MACE-MPA-0+D3(BJ) (machine-learned potential) predicts that W3MoS6Se2 (space group P3m1) (-1.5% uniaxial strain along [11-20]) has an E_strained − E_unstrained of 3.149 meV/atom and an applied uniaxial stress (σ > 0 for tension) of -3.676 GPa.
PET-MAD-S 1.6 (machine-learned potential) gives SnSi5Ge6 (space group C2) (+2% biaxial strain in the (010) plane) an E_strained − E_unstrained of 6.663 meV/atom and an avg. in-plane stress (+ = tension) of 2.290 GPa.
SevenNet-l3i5 (machine-learned potential) gives Ga₃In₂As₅ (space group C2, #5) (-3.6% uniaxial strain along [100], other dimensions held) an E_strained − E_unstrained of 9.510 meV/atom and an applied uniaxial stress (σ > 0 for tension) of -3.265 GPa.
GGA-PBE predicts that In4P3As (space group Amm2) (+1.5% shear strain between [100] and [001]) has an E_strained − E_unstrained of 0.742 meV/atom and a shear stress of 0.582 GPa.
MACE-MPA-0 (machine-learned potential) gives PdPtV₆ (space group Pm3̄, #200) (-1.5% biaxial strain in the (001) plane) an E_strained − E_unstrained of 6.405 meV/atom and an avg. in-plane stress (+ = tension) of -5.143 GPa.
DFT-LDA predicts that TiZr₂HfO₈ (space group C222, #21) (-2% biaxial strain in the (001) plane) has an E_strained − E_unstrained of 6.411 meV/atom and an avg. in-plane stress (+ = tension) of -3.768 GPa.
PET-MAD-S 1.6 (machine-learned potential) gives Ge9C (space group Cm) (-1.5% biaxial strain in the (010) plane) an E_strained − E_unstrained of 4.752 meV/atom and an avg. in-plane stress (+ = tension) of -2.571 GPa.
PET-OMat-S (machine-learned potential) gives spinel cadmium thiochromite (space group Fd3̄m, #227) (-1% biaxial strain in the (001) plane) an E_strained − E_unstrained of 1.064 meV/atom and an avg. in-plane stress (+ = tension) of -0.914 GPa.
GFN1-xTB (tight binding) gives SnSi4C5 (space group R3m) (+2.4% biaxial strain in the (10-10) plane) an E_strained − E_unstrained of 17.48 meV/atom and an avg. in-plane stress (+ = tension) of 9.677 GPa.
GGA-PBEsol gives PtZrSi (space group Pnma, #62) (+2.25% biaxial strain in the (001) plane) an E_strained − E_unstrained of 17.38 meV/atom and an avg. in-plane stress (+ = tension) of 7.457 GPa.
PET-MAD-S 1.6 (machine-learned potential) predicts that Ba₂SI₂ (space group Ibam, #72) (-1.5% uniaxial strain along [010]) has an E_strained − E_unstrained of 0.957 meV/atom and an applied uniaxial stress (σ > 0 for tension) of -0.461 GPa.
PET-OMat-S (machine-learned potential) gives SrEuO₂ (space group P2/m, #10) (+1.2% uniaxial strain along [001]) an E_strained − E_unstrained of 1.040 meV/atom and an applied uniaxial stress (σ > 0 for tension) of 1.662 GPa.
PET-OMAD-S (machine-learned potential) predicts that β-tridymite SiO2 (space group P63/mmc) (+2.4% uniaxial strain along [11-20]) has an E_strained − E_unstrained of 4.334 meV/atom and an applied uniaxial stress (σ > 0 for tension) of 3.404 GPa.
PET-MAD-S 1.6+D3(BJ) (machine-learned potential) gives In₂PSb (space group R3m, #160) (+1.5% shear strain between [1-100] and [11-20]) an E_strained − E_unstrained of 0.559 meV/atom and a shear stress of 0.394 GPa.
MACE-MPA-0 (machine-learned potential) gives RhIrO4 (space group Pmn21) (+1.5% uniaxial strain along [100]) an E_strained − E_unstrained of 2.643 meV/atom and an applied uniaxial stress (σ > 0 for tension) of 5.159 GPa.
GFN1-xTB (tight binding) predicts that GeSi2N4 (space group P21/m) (-3.6% biaxial strain in the (001) plane, other dimensions held) has an E_strained − E_unstrained of 40.97 meV/atom and an avg. in-plane stress (+ = tension) of -16.59 GPa.
RPBE gives NiCo₃Fe₂ (space group Cm, #8) (+2.25% biaxial strain in the (100) plane) (remark: doubtful: it includes the strain energy of another functional's geometry) an E_strained − E_unstrained of -1.767 meV/atom.
MACE-MPA-0 (machine-learned potential) gives B2 RuAl (space group Pm-3m) (+2.4% biaxial strain in the (001) plane) an E_strained − E_unstrained of 18.61 meV/atom and an avg. in-plane stress (+ = tension) of 8.731 GPa.
optB86b-vdW predicts that hexagonal-diamond germanium (+1.2% biaxial strain in the (10-10) plane) (remark: doubtful: it includes the strain energy of another functional's geometry) has an E_strained − E_unstrained of -0.381 meV/atom.
SevenNet-0 (machine-learned potential) gives NbV3O8 (space group Pmmm) (+3% shear strain between [100] and [010]) an E_strained − E_unstrained of 0.610 meV/atom and a shear stress of 0.794 GPa.
DFT-LDA gives MoW₂NbSi₈ (space group P2/m, #10) (+1% biaxial strain in the (010) plane) (remark: doubtful) an E_strained − E_unstrained of 3.572 meV/atom.
Stillinger-Weber (force field) predicts that a nanosheet of MoW₂Te₂SSe₃ (+0.75% biaxial strain in its plane) has an E_strained − E_unstrained of 1.462 meV/atom and an avg. in-plane σ_2D (tension > 0) of 0.944 N/m.
GGA-PBEsol predicts that WMo2Si6 (space group C222) (+1% uniaxial strain along [100]) has an E_strained − E_unstrained of 1.580 meV/atom and an applied uniaxial stress (σ > 0 for tension) of 3.781 GPa.
GGA-PBEsol predicts that Mn₂Ca₃O₇ (space group Cmcm, #63) (-2.4% biaxial strain in the (001) plane) (remark: doubtful) has an E_strained − E_unstrained of 14.66 meV/atom.
revPBE predicts that MgZnO2 (space group R-3m) (-2.4% biaxial strain in the (0001) plane) has an E_strained − E_unstrained of 12.57 meV/atom and an avg. in-plane stress (+ = tension) of -8.560 GPa.
MACE-MPA-0+D3(BJ) (machine-learned potential) predicts that alpha-anhydrous magnesium chloride (space group R3̄m, #166) (+2.4% biaxial strain in the (0001) plane, other dimensions held) has an E_strained − E_unstrained of 7.570 meV/atom and an avg. in-plane stress (+ = tension) of 2.148 GPa.
GGA-PBE gives layered lithium cobaltate (+1.5% uniaxial strain along [0001]) an E_strained − E_unstrained of 0.949 meV/atom and an applied uniaxial stress (σ > 0 for tension) of 2.925 GPa.
PET-OMAD-S (machine-learned potential) predicts that HgCdSSe (space group P3m1, #156) (-2% biaxial strain in the (0001) plane) has an E_strained − E_unstrained of 5.855 meV/atom and an avg. in-plane stress (+ = tension) of -1.766 GPa.
GFN1-xTB (tight binding) predicts that TiMo3S8 (space group P-6m2) (-1% biaxial strain in the (0001) plane) (remark: doubtful: it relaxed to a cell whose proportions differ from the given one's by over 8%) has an E_strained − E_unstrained of 2.013 meV/atom and an avg. in-plane stress (+ = tension) of -1.925 GPa.
GGA-PBEsol predicts that AlIn₃As₄ (space group R3m, #160) (-1.6% biaxial strain in the (0001) plane) has an E_strained − E_unstrained of 5.490 meV/atom and an avg. in-plane stress (+ = tension) of -2.076 GPa.
MACE-MPA-0 (machine-learned potential) predicts that InKCs₂I₆ (space group Fm3̄m, #225) (+2.4% biaxial strain in the (001) plane, other dimensions held) has an E_strained − E_unstrained of 4.135 meV/atom and an avg. in-plane stress (+ = tension) of 0.502 GPa.
GFN1-xTB (tight binding) gives cubic dititanium carbide (-1.5% biaxial strain in the (001) plane) an E_strained − E_unstrained of 5.166 meV/atom and an avg. in-plane stress (+ = tension) of -4.866 GPa.